formula	system	theory	remark	result
reaction Hf(CH3O)(MeCp)2(CH3)* → Hf(MeCp)2(CH3)* + CH3O* on Si-terminated HfSi(210) (axes b < c < a)	-	harmonic transition-state theory on r²SCAN+rVV10//rev-vdW-DF2	the same calculation in rev-vdW-DF2 missed its lab check on barriers; DFT didn't follow the whole path	log10 of the forward rate constant in s⁻¹ at 200 °C 8.6; log10 of the forward rate constant in s⁻¹ at 300 °C 9.3; log10 of the forward rate constant in s⁻¹ at 400 °C 9.7; log10 of the reverse reaction rate per site in s⁻¹ at unit coverages and 300 °C 5.9; log10 of the reaction probability per gas-surface collision at 300 °C 0.0
CH3C(CH2)CH2* → CH3C(CH)CH2* + H* step on a η2-CuAl(001) slab with Al/Cu termination, Miller indices referred to axes b < c < a	-	harmonic transition-state theory on RPBE//rev-vdW-DF2	-	log10 of the forward rate constant in s⁻¹ at 200 °C 0.6; log10 of the forward rate constant in s⁻¹ at 300 °C 2.8; log10 of the forward rate constant in s⁻¹ at 400 °C 4.4; log10 of the reverse reaction rate per site in s⁻¹ at unit coverages and 300 °C 5.6
NH3* → NH2* + H* on Ru(0001) already carrying 9.8 × 10¹⁴ CO/cm²	in-plane cell area 1.02 nm²	harmonic transition-state theory on RPBE//rev-vdW-DF2	-	log10 of the forward rate constant in s⁻¹ at 200 °C -3.8; log10 of the forward rate constant in s⁻¹ at 300 °C -0.8; log10 of the forward rate constant in s⁻¹ at 400 °C 1.3; log10 of the reverse reaction rate per site in s⁻¹ at unit coverages and 300 °C 3.1
the reaction cyclo[CH(SiI)CHCHCHCH]* → cyclo[CH(Si)CHCHCHCH]* + I* on Si-terminated ZrSi2(021) (axes c < a < b)	-	harmonic transition-state theory on rev-vdW-DF2	this method missed its lab check on barriers	log10 of the forward rate constant in s⁻¹ at 200 °C 11.6; log10 of the forward rate constant in s⁻¹ at 300 °C 12.1; log10 of the forward rate constant in s⁻¹ at 400 °C 12.4; log10 of the reverse reaction rate per site in s⁻¹ at unit coverages and 300 °C 2.5